First-principles data

amorphous Si3N4, surface groups: 4.3 NH2/nm² + 4.3 NH/nm², reaction N-H* + Ru(EtCp)2 → N-Ru(EtCp)* + EtCpH (Ru(EtCp)2 = bis(ethylcyclopentadienyl)ruthenium) at a full inhibitor layer of dichlorodimethylsilane (bound by SiMe2Cl2 + H* → SiC2H6Cl* + HCl; 2.6 per nm²), less one molecule per cell,, lateral cell area: 1.16 nm²
functional: ωB97M-V//r2SCAN+rVV10
remark: not checked against measurements; its edge-sharing tetrahedra may be unusually reactive; one patch of a glass that a learned potential made; the slab has a lower form
ETS relative to the separated reactants: 2.20 eV
activation energy Ea referenced to the adsorbed state: 3.28 eV
inhibitor-induced shift in transition-state energy (inhibited minus uninhibited surface, each at its best site): 0.21 eV
ΔE, separated reactants → adsorbed products: 1.05 eV
reaction energy to the fully separated products, referenced to the separated reactants: 1.99 eV

Si DB backed by three C atoms near the 4H-SiC(11-20)/SiO2 interface, 0.8 Å into the 4H-SiC from interface 1
functional: HSE06 hybrid DFT
remark: one site in one model
total spin magnetization in charge state +1: 0.00 Bohr magnetons
shortest bond length of the Si atom, to C, charge state +1: 1.749 Å
Q(Si) from IAO analysis, charge state +1: 1.19 e

Hf0.5Zr0.5O2:(Y,Ta) in the polar Pca2₁ phase, on 12.5% and 12.5% of cation sites respectively, no applied stress, one quasirandom Hf12Zr12Y4Ta4O64 supercell, single-domain homogeneous reversal by way of the T phase (P4_2/nmc)
functional: DFT (PBEsol)
remark: not checked against measurements
polarisation switching barrier: 41.5 meV per formula unit
total energy change on polarization reversal with the dopant configuration frozen: -2.9 meV per formula unit
spontaneous polarization Ps (half the switched charge along c): 53.2 μC cm⁻²

a-SiO2 with an OH site density of 4.1 sites/nm², reaction O-H* + Hf(MeCp)2Me(OMe) → O-Hf(MeCp)2Me* + MeOH (Hf(MeCp)2Me(OMe) = methoxo(methyl)bis(methylcyclopentadienyl)hafnium) at a full inhibitor layer of butylphosphonic acid (bound by BuPO3H2 + OH* → PC4H10O3* + H2O; 3.4 per nm²), less one molecule per cell,, 10 Pa gas pressure, 1.45 nm² cell
functional: transition-state theory on ωB97M-V//r2SCAN+rVV10
remark: not checked against measurements; a spectator ligand has slipped on or left its metal; from a constrained structure, not a true saddle; one patch of a glass that a learned potential made; the slab has a lower form; with estimated vibrations
log10 of the forward rate constant from the adsorbed state (s⁻¹) at 250 °C: -3.2

WCl on W(110)
functional: RPBE//rev-vdW-DF2
remark: the same calculation in rev-vdW-DF2 missed its lab check; some starts fell apart, so it may be short-lived
E_f [reference phases: W(s), HCl(g), H2(g)]: -0.59 eV

HF/a-HfO2 (coverage 2.5 nm⁻², clean starting surface), removal of one surface atom as H2O(g), lateral cell area of 1.20 nm²
functional: HSE06//r2SCAN+rVV10
remark: not checked against measurements; a rebuilt layer, which a real surface needn't reach; an upper bound; one patch of a glass that a learned potential made
E_rem, lowest value among the sites found, any ligands sourced from the surface: 2.05 eV

gas-phase dissociative ionization e⁻ + Ta(NtBu)(NH2)2 → Ta(NtBu)(NH2) + NH2⁺ + 2 e⁻
functional: PBE0-D3(BJ)//ωB97X-D3(BJ)
remark: not checked against measurements
0 K thermochemical threshold energy: 15.60 eV

the gas-phase reaction AlH2(NiPr2) → AlH2(NHiPr) + propene
functional: PBE0-D3(BJ)
size of the imaginary frequency along the reaction coordinate at the transition state: 1168 cm^-1
dTS(C-H), breaking bond: 1.688 Å
dTS(N-C), breaking bond: 1.554 Å
transition-state N-H bond length (bond being formed): 1.163 Å

gas-phase DEA reaction CrO2Cl2 + e⁻ → CrO2Cl⁻ + Cl
functional: ωB97M-V//ωB97X-D3(BJ)
remark: not checked against measurements; unsure, as CCSD(T) disagrees; the double hybrid and the other functionals disagree
0 K thermochemical threshold energy: -0.89 eV

GaF3(01-12) at its fivefold site, reaction Ga* + 3 F* + 2 HCl(g) → Ga vacancy + GaFCl2(g) + 2 HF(g) at a top Ga atom (originally bonded to 5 F), 2.01 nm² cell
functional: ωB97M-V//r2SCAN+rVV10
remark: r2SCAN+rVV10 missed its lab check on which materials etch
ΔE_rxn per atom removed (overall reaction): 3.73 eV

zinc-blende AlP in F-43m, interstitial Cu, charge +1, no free-carrier scattering, 1e20 defects/cm³
functional: HSE06 (partly with r2SCAN force constants) + T-matrix and Boltzmann transport
remark: the same calculation in r2SCAN missed its lab check on dopants that give free carriers; the defect's scattering is probably a little low
lattice thermal conductivity κL at 300 K with the defect modeled as a massless force-constant perturbation: 84.1 W/m·K

CH3NCH2 adsorbed on the Al-terminated (110) surface of γ-TiAl
functional: r2SCAN+rVV10//rev-vdW-DF2
remark: the same calculation in rev-vdW-DF2 missed its lab check; the slab's lower magnetic state isn't used
energy of adsorption (negative = exothermic): -1.66 eV
energy of formation from CH4(g), NH3(g) and H2(g): 1.84 eV

a-Al2O3 with an OH site density of 7.2 sites/nm², reaction O-H* + MoO2Cl2 → O-MoO2Cl* + HCl at a full inhibitor layer of 1-octanethiol (bound by OctSH + OH* → C8H17S* + H2O; 4.5 per nm²), 10 Pa gas pressure, 1.11 nm² cell
functional: transition-state theory on rev-vdW-DF2//r2SCAN+rVV10
remark: not checked against measurements; an unconfirmed saddle; one patch of a glass that a learned potential made; the slab has a lower form; with estimated vibrations
log10 of the forward rate constant from the adsorbed state (s⁻¹) at 400 °C: -1.0

elementary step C2H2* + O* → CHC* + OH* on Ru(10-11)
functional: rev-vdW-DF2
remark: this method missed its lab check
energy barrier measured from the isolated adsorbed reactants: 1.31 eV

[Co(CH2N5)(OH)(H2O)3] in water, trigonal bipyramidal, quartet, ligand bound by 1 ring N; ligand, in any protonation state: 5-aminotetrazolate
functional: B3LYP-D4/C-PCM with no outer waters
maximum harmonic vibrational wavenumber: 3830 cm^-1

gaseous Ta(SiH3)Cl4⁺, doublet, rearranged, cation of: tetrachloro(silyl)tantalum
functional: ωB97X-D3(BJ)
tantalum–silicon distance: 3.887 Å
d_min(Ta–Cl): 2.223 Å